Crystal	Functional	Remark	Result
a-As₃₅Te₆₅	r²SCAN+rVV10	a learned potential made the glass; this method failed its lab check; its conductivities tend to be low	600 K thermal conductivity by the Allen-Feldman (AF) method 0.136 W/m-K
a-SiO₁.₆₈₇N₀.₂₀₉	r²SCAN+rVV10	a learned potential made the glass; the cells have voids; this method failed its lab check; its conductivities tend to be low	600 K thermal conductivity by the Allen-Feldman (AF) method 1.18 W/m-K
amorphous Si88Zr12 oxynitride with 83% N	r²SCAN+rVV10	a learned potential made the glass; this method failed its lab check; its conductivities tend to be low	600 K thermal conductivity by the Allen-Feldman (AF) method 1.44 W/m-K
amorphous 46.2HfO₂–38.5TiO₂–9.9La₂O₃–5.5SiO₂ (mol%)	r²SCAN+rVV10	a learned potential made the glass; this method failed its lab check; its conductivities tend to be low	600 K thermal conductivity by the Allen-Feldman (AF) method 0.946 W/m-K
a-Si₀.₇Mg₀.₃O₀.₅₂₃N₀.₇₈₅	r²SCAN+rVV10	a learned potential made the glass; this method failed its lab check; its conductivities tend to be low	100 K thermal conductivity by the Allen-Feldman (AF) method 0.498 W/m-K; 150 K thermal conductivity by the Allen-Feldman (AF) method 0.776 W/m-K; 200 K thermal conductivity by the Allen-Feldman (AF) method 0.981 W/m-K; 250 K thermal conductivity by the Allen-Feldman (AF) method 1.13 W/m-K; 400 K thermal conductivity by the Allen-Feldman (AF) method 1.39 W/m-K; 500 K thermal conductivity by the Allen-Feldman (AF) method 1.47 W/m-K
a-Si₀.₉₄B₀.₀₆O₀.₂₅₁N₁.₁₄₆	r²SCAN+rVV10	a learned potential made the glass; this method failed its lab check; its conductivities tend to be low	100 K thermal conductivity by the Allen-Feldman (AF) method 0.487 W/m-K; 150 K thermal conductivity by the Allen-Feldman (AF) method 0.794 W/m-K; 200 K thermal conductivity by the Allen-Feldman (AF) method 1.04 W/m-K; 250 K thermal conductivity by the Allen-Feldman (AF) method 1.22 W/m-K; 400 K thermal conductivity by the Allen-Feldman (AF) method 1.55 W/m-K; 500 K thermal conductivity by the Allen-Feldman (AF) method 1.67 W/m-K
amorphous 75.8HfO₂–24.2Nb₂O₅ (mol%)	r²SCAN+rVV10	a learned potential made the glass; this method failed its lab check; its conductivities tend to be low	100 K thermal conductivity by the Allen-Feldman (AF) method 0.367 W/m-K; 150 K thermal conductivity by the Allen-Feldman (AF) method 0.511 W/m-K; 200 K thermal conductivity by the Allen-Feldman (AF) method 0.623 W/m-K; 250 K thermal conductivity by the Allen-Feldman (AF) method 0.706 W/m-K; 400 K thermal conductivity by the Allen-Feldman (AF) method 0.847 W/m-K; 500 K thermal conductivity by the Allen-Feldman (AF) method 0.893 W/m-K
amorphous Sn52Ga29Mg19 oxide	r²SCAN+rVV10	a learned potential made the glass; this method failed its lab check; its conductivities tend to be low	600 K thermal conductivity by the Allen-Feldman (AF) method 0.971 W/m-K
amorphous 63.2Ta₂O₅–19.8Bi₂O₃–5.7Al₂O₃–11.3WO₃ (mol%)	r²SCAN+rVV10	a learned potential made the glass; this method failed its lab check; its conductivities tend to be low	100 K thermal conductivity by the Allen-Feldman (AF) method 0.309 W/m-K; 150 K thermal conductivity by the Allen-Feldman (AF) method 0.418 W/m-K; 200 K thermal conductivity by the Allen-Feldman (AF) method 0.500 W/m-K; 250 K thermal conductivity by the Allen-Feldman (AF) method 0.561 W/m-K; 400 K thermal conductivity by the Allen-Feldman (AF) method 0.667 W/m-K; 500 K thermal conductivity by the Allen-Feldman (AF) method 0.702 W/m-K
amorphous 52.4SiO₂–19Ta₂O₅–28.6ZrO₂ (mol%)	r²SCAN+rVV10	a learned potential made the glass; this method failed its lab check; its conductivities tend to be low	600 K thermal conductivity by the Allen-Feldman (AF) method 0.782 W/m-K
amorphous In48Ga36Sn16 oxide	r²SCAN+rVV10	a learned potential made the glass; this method failed its lab check; its conductivities tend to be low	600 K thermal conductivity by the Allen-Feldman (AF) method 0.895 W/m-K
a-Sb₂₃Ga₁₇Se₆₀	r²SCAN+rVV10	a learned potential made the glass; this method failed its lab check; its conductivities tend to be low	600 K thermal conductivity by the Allen-Feldman (AF) method 0.182 W/m-K